When C-site B in beta-SiC (on 1 of 27 sublattice sites) is calculated with DFT (PBEsol), the ΔE_sub is 2.30 eV.

We ran HSE06@PBE on rhombohedral Al₂O₃(11-20) in No. 148 (slab thickness = 7.2 Å) and found that its VBM depth below vacuum is 8.58 eV.

We ran PET-OMAD-S (machine-learned potential) on hexagonal PbTe(0 1 0) in No. 194 (slab thickness = 15.5 Å) and found that its surface energy σ is 0.29 J m⁻².

We ran DFT (PBEsol) on orthorhombic MnVO₄(1 0 0) in No. 65 (slab thickness = 12.6 Å) and found that its average nearest-neighbor distance is 1.821 angstrom, its film thickness (nucleus to nucleus) is 12.12 angstrom and its minimum atomic pair distance r_min is 1.724 angstrom.

When orthorhombic Fe₃CoB₂(1 1 0) in No. 42 (slab thickness = 3.6 Å) is calculated with DFT (LDA), the DOS near EF (about ±0.2 eV) is 0.968 states/eV per atom, the spin polarization near the Fermi level is -49.04 % and the largest atomic spin magnetic moment is 2.393 Bohr magnetons.

We ran DFT (PBE) on orthorhombic CoNiGeSi(1 1 0) in No. 25 (slab thickness = 6.8 Å) and found that its electron work function is 4.68 eV.

We ran PBE+D3(BJ) on Sn-site In in trigonal TiSnS₄ in No. 156 (on 1 of 4 sublattice sites) and found that its lattice parameter along the a axis is 3.535 angstrom, its length of lattice vector c is 11.31 angstrom, its average distance from the dopant site to its 6 nearest neighbors is 2.580 angstrom and its per-atom volume change ΔV/V0 is -1.272 %.

When orthorhombic NbIrSi(0 0 1) in No. 62 (slab thickness = 3.6 Å) is calculated with DFT (PBEsol), the DOS near EF (about ±0.2 eV) is 0.938 states/eV per atom.